Calculated properties

| Compound | Symmetry | Functional | Remark | Mixing energy relative to Cs2HfBr5I and Cs2HfCl5I in the I4mm structure [meV atom⁻¹] |
|---|---|---|---|---|
| Cs2HfBr2Cl3I | Fmm2 | TPSS | doubtful: it includes the strain energy of another functional's geometry | 0.295 |